* MnP-type FeAs in Pnma, -2.4% biaxial strain in the (010) plane: r2SCAN meta-GGA (remark: doubtful) DOS near EF (about ±0.2 eV) 0.138 states/eV per atom
* Hf2 N5 Ti3 in R3̄m, No. 166: WC DOS near EF (about ±0.2 eV) 0.378 states/eV per atom
* Ag1 Ru2 Ti1 in P4/mmm, No. 123: WC DOS near EF (about ±0.2 eV) 1.153 states/eV per atom, average electron speed at the Fermi level 3.102 10⁵ m/s
* Ge1 Ni3 Pd1 Si3 in Pm, No. 6, at 4 GPa: DFT (PBEsol) DOS near EF (about ±0.2 eV) 0.324 states/eV per atom
* Nb1 Ta1 W2 in P2/m, No. 10, -1% biaxial strain in the (001) plane: DFT (PBEsol) DOS near EF (about ±0.2 eV) 0.667 states/eV per atom, strain energy 3.339 meV/atom, ⟨σ∥⟩ (tension positive) -3.176 GPa
* Ag1 Cu1 In1 Ir1 in Pmmm, No. 47, -1.5% biaxial strain in the (001) plane: DFT (PBEsol) DOS near EF (about ±0.2 eV) 0.253 states/eV per atom, average electron speed at the Fermi level 7.050 10⁵ m/s, strain energy 6.513 meV/atom
* Fe2 O6 Ru1 Sc1 in R3, No. 146: DFT (PBEsol) DOS near EF (about ±0.2 eV) 0.385 states/eV per atom, spin polarization near EF -80.24 %, max. atomic spin moment ms 3.615 Bohr magnetons
* PtSn4-type IrSn₄, -0.75% biaxial strain in the (001) plane: r2SCAN meta-GGA (remark: doubtful) DOS near EF (about ±0.2 eV) 0.381 states/eV per atom, strain energy 1.521 meV/atom